Computed values

At the PBEsol ΔSCF on r²SCAN+rVV10 geometries level, a C atom (bonded to 3 H and C) of intact adsorbed SiMe3(OEt) on bare Ru(0001) slab (coverage = 0.99/nm2) (remark: not checked against measurements; at best metastable, as a reacted form is lower) shows a core-level C 1s binding-energy shift (relative to C bonded to 3 H and C in gaseous SiMe3(OEt), after adding the adsorbate-free surface's work function) of -0.73 eV.
At the HSE06 + Boltzmann transport with a constant mean free path level, orthorhombic C5Y4 (Pbam, no. 55) (DFT-r2SCAN optimised structure, c0 < a0 < b0) (remark: the same calculation in r2SCAN missed its lab check) shows a nH(295 K) from the magnitude of the mean Hall coefficient of 3.67 ×10²² cm⁻³ and a Hall mobility μH at 295 K per nanometer of mean free path of 0.787 cm²/Vs.
At the DFT-r2SCAN level, Br on O's site in α-quartz SiO2 (P3221) (net spin 1 μB at charge 0 and 0 μB at charge -1) (remark: such barriers missed their lab check, and real ones can be far lower) shows an Eb,n (classical, CC diagram, q = 0 before capture) of 0.00 eV, an electron capture barrier from Marcus theory (initial charge state 0) of 0.02 eV, a classical activation energy for hole capture at charge -1, from the CC diagram of 1.49 eV and a Marcus activation energy for hole capture by the defect in charge state -1 of 0.90 eV.
At the optB88-vdW//r²SCAN+rVV10 level, the reaction [C4H12NSi]* + Mo(NMe2)4 → NMe2* + [C4H12NSi]Mo(NMe2)3* (Mo(NMe2)4 = tetrakis(dimethylamido)molybdenum) at a full inhibitor layer of bis(dimethylamino)dimethylsilane (bound by SiMe2(NMe2)2 → SiC4H12N* + C2H6N*; 1.1 per nm²) on clean (100) surface of TiN (supercell area of 1.78 nm²) (remark: not checked against measurements; a higher saddle may lie on the way; from a constrained structure, not a true saddle; its electronic state is in doubt) shows an activation barrier from the adsorbed state of 4.25 eV.
According to RPBE//rev-vdW-DF2, the step in which adsorbed N2H4 and adsorbed Cl react to give adsorbed NH2NH and adsorbed HCl on Mo(110) (remark: only an estimate, as no saddle converged) has an activation barrier with respect to the separately adsorbed reactants of 1.99 eV.
According to RPBE on r²SCAN+rVV10 geometries, a shorted capacitor of polar (Pca21) Hf0.5Zr0.5O2 (001) between RhAl(110) electrodes (8 cation planes thick, ordered alloy, CsCl-type RhAl strained to fit the film, abrupt single-domain model, polarization counted from cubic fluorite) (remark: not checked against measurements) has an electric field across the film thickness (negative when opposing the polarisation) of 2.2 MV/cm.
At the B3LYP-D4/C-PCM level, the aqueous cleavage of the Ga-O bond of Ga(OH)2(H2O)-OSn(OH)3 (a cluster model of an oxide of In, Ga, Zn or Sn, such as IGZO or ITO) by HF with H3O⁺ (reactants plus 3 explicit H2O, preformed etchant complex conc. 1 M, incoming group attaches to the metal first) (remark: this method missed its lab check; the metal has fewer neighbors than in many solids, so may react far more easily than its film; the metal may hold too few waters; ωB97M-V's barriers on metals are below measured ones; forms with a further bridge, which can be much lower, were left out) shows a G(top) − G(bottom) at 25 °C for the two points that set the ωB97M-V barrier of 26.6 kJ mol⁻¹.
According to LAK on r²SCAN geometries, a Ga atom (bonded to 4 O; to 5 O without the defect; 2.52 Å from the defect) at an O vacancy (charge +2; the missing O was bonded to 1 In, 1 Ga and 2 Zn; nearest metals Zn at 2.1 Å, Zn at 2.2 Å, In at 2.4 Å, Ga at 2.5 Å and In at 3.0 Å) in a-InGaZnO (In:Ga:Zn = 2:1:3) (remark: such values missed their lab check; a learned potential made the glass) has a C_Q(⁷¹Ga) of -31.2 MHz.
At the PBEsol on HSE06 geometries level, interstitial H in monoclinic ZrO2 (P21/c) (charge 0, spin 1/2, about C1 symmetry, nucleus: Zr with 7 O at 2.08 to 2.26 Å, 3.24 Å from the atom with the most spin) (remark: not checked against measurements; this charge is never the stable one) shows a quadrupole interaction constant eQV_zz/h for zirconium-91 of -14.5 MHz.
At the r²SCAN on HSE06 geometries level, a Ni(Hf) center in monoclinic hafnium oxide (P2_1/c, no. 14) (charge -1, spin 1/2, about C1 symmetry, nucleus: O with 1 Ni at 2.02 Å and 3 Hf at 2.16 to 2.26 Å, 2.02 Å from the atom with the most spin) (remark: the ground state is unsure; in a test radical the isotropic part was over 25% off the all-electron value) shows an isotropic part of the ¹⁷O hyperfine tensor of -1.90 MHz and an anisotropic part b of the ¹⁷O hyperfine interaction (A∥ = a_iso + 2b) of 4.63 MHz.
At the harmonic transition-state theory on RPBE//rev-vdW-DF2 level, *CH3NCH2 → *CH2NCH2 + *H over Ir(111) shows a log10 kf(200 °C) in s⁻¹ of 4.8, a log10 kf(300 °C) in s⁻¹ of 6.3, a log10 kf(400 °C) in s⁻¹ of 7.3, a log10 of the reverse rate constant in s⁻¹ at 300 °C, per site at unit coverages of 7.5 and a base-10 logarithm of the reactive sticking coefficient at 300 °C of -5.3.
At the r²SCAN+rVV10 level, (Zn, Si)-codoped w-AlN with Zn on 8.33% and Si on 8.33% of cation sites ((0001) film, εxx = εyy = -3%, single SQS cell (Al40Zn4Si4N48)) (remark: not checked against measurements) shows a unit-cell dimension a of 3.008 Å and a c-axis length of 5.069 Å.